First-principles data

indium at the Σ9 (221)[1-10] symmetric tilt grain boundary in fcc copper (one solute per 0.77 nm² of GB, occupying the most loosely packed Cu site) was studied in DFT-r2SCAN (remark: this method missed its lab check), where its E_seg vs. substitutional solute in bulk Cu (E_seg < 0: segregation favored) equals -0.33 eV.